- Sn2MnTe4 (C2/m), spins 120° spiral: GGA-PBEsol average nearest-neighbor distance 2.814 Å
- HfRhCoGa (F-43m), +2.4% shear strain between [110] and [001]: GGA-PBEsol average nearest-neighbor distance 2.615 Å, smallest first-neighbour distance of hafnium 2.630 Å, longest Hf bond length in the first coordination shell 2.675 Å
- ZnTiGa2 (P4/mmm), on the lattice of MgTiGa2: r²SCAN average nearest-neighbor distance 2.819 Å, average nearest-neighbor distance at the 12-coordinate Zn site 2.840 Å
- InGaAlSe3 (Cm), on the lattice of InGaAlTe3: r²SCAN+D3(BJ) average nearest-neighbor distance 2.519 Å, average nearest-neighbor distance at the 3-coordinate Se site 2.602 Å
- Rb2GeBr2I2 (I4/mmm), +2% biaxial strain in the (001) plane, other dimensions held: HSE average nearest-neighbor distance 3.137 Å, smallest first-neighbour distance of germanium 2.823 Å, longest Ge bond length in the first coordination shell 3.002 Å
- La2Mn2O5 (Pbam), +3% shear strain between [001] and [010]: r²SCAN average nearest-neighbor distance 2.080 Å, smallest first-neighbour distance of oxygen 1.961 Å, longest O bond length in the first coordination shell 2.003 Å
- SrLu2HfO6 (R-3), on the lattice of SrLa2HfO6: HSE average nearest-neighbor distance 2.187 Å, average nearest-neighbor distance at the 6-coordinate Lu site 2.307 Å
- Pb2CdSnTe4 (R3m), -1.5% uniaxial strain along [0001]: HSE (remark: doubtful: the cell may not be fully relaxed) average nearest-neighbor distance 3.151 Å, smallest first-neighbour distance of cadmium 3.059 Å, longest Cd bond length in the first coordination shell 3.097 Å
- Pd3Zn (Cmmm), on the lattice of Pd3Au: GGA-PBEsol average nearest-neighbor distance 2.776 Å, average nearest-neighbor distance at the 12-coordinate Zn site 2.777 Å
- Pb2ZrO4 (I4/mmm), on the lattice of Ba2ZrO4: HSE average nearest-neighbor distance 2.225 Å, average nearest-neighbor distance at the 9-coordinate Pb site 2.897 Å
- TiPtNiCd (I-4m2), on the lattice of TiPtNiZn: r²SCAN average nearest-neighbor distance 2.654 Å, average nearest-neighbor distance at the 12-coordinate Cd site 2.678 Å
- double perovskite Ba2CuOsO6, -4.5% biaxial strain in the (001) plane, other dimensions held: GGA-PBEsol average nearest-neighbor distance 2.049 Å, smallest first-neighbour distance of oxygen 1.884 Å, longest O bond length in the first coordination shell 1.928 Å
- CrFeH (Pmma), +1.5% biaxial strain in the (100) plane, other dimensions held: r²SCAN average nearest-neighbor distance 1.824 Å, smallest first-neighbour distance of chromium 1.878 Å, longest Cr bond length in the first coordination shell 1.878 Å
- caesium iodate (R3m), -2.4% biaxial strain in the (0001) plane: r²SCAN (remark: doubtful: two programs disagree under PBEsol) average nearest-neighbor distance 2.090 Å, smallest first-neighbour distance of oxygen 1.813 Å, longest O bond length in the first coordination shell 1.813 Å
- Cu2SnO4 (C2/m), on the lattice of Cd2SnO4: r²SCAN average nearest-neighbor distance 1.938 Å, average nearest-neighbor distance at the 4-coordinate Cu site 2.027 Å
- Rb2GeH5F (I4mm), on the lattice of Rb2SiH5F: HSE average nearest-neighbor distance 1.968 Å, average nearest-neighbor distance at the 6-coordinate Ge site 1.712 Å
- Sc2HfZr3Zn6 (I4mm), +2% biaxial strain in the (001) plane, other dimensions held: r²SCAN average nearest-neighbor distance 2.896 Å, smallest first-neighbour distance of zirconium 2.892 Å, longest Zr bond length in the first coordination shell 2.938 Å
- Ca2ScAg4Ge3 (P-4m2), on the lattice of Ca2ScPd4Ge3: r²SCAN average nearest-neighbor distance 2.624 Å, average first-shell bond length around the Ag site 2.578 Å
- PbInAsSe (R3m), on the lattice of CdInAsSe: r²SCAN average nearest-neighbor distance 2.603 Å, average nearest-neighbor distance at the 4-coordinate Pb site 2.774 Å
- NaBa3Ta2O9 (P-3m1), +3.6% shear strain between [1-100] and [11-20]: r²SCAN average nearest-neighbor distance 2.162 Å, smallest first-neighbour distance of sodium 2.236 Å, longest Na bond length in the first coordination shell 2.307 Å
- Zr3Ga3Al2 (Pmmm), +1.5% biaxial strain in the (100) plane, other dimensions held: r²SCAN average nearest-neighbor distance 2.857 Å, smallest first-neighbour distance of gallium 2.796 Å, longest Ga bond length in the first coordination shell 3.222 Å
- Cd2Hg2Zn4SeS7 (Pm), +1.5% shear strain between [010] and [001]: r²SCAN average nearest-neighbor distance 2.393 Å, smallest first-neighbour distance of zinc 2.313 Å, longest Zn bond length in the first coordination shell 2.492 Å
- scheelite hafnium germanate, +2.25% shear strain between [110] and [001]: HSE (remark: doubtful: two programs disagree under PBEsol) average nearest-neighbor distance 1.824 Å, smallest first-neighbour distance of oxygen 1.766 Å
- MoNi2Ag (P4/mmm), on the lattice of MoNi2Zn: r²SCAN average nearest-neighbor distance 2.551 Å, average nearest-neighbor distance at the 12-coordinate Ag site 2.615 Å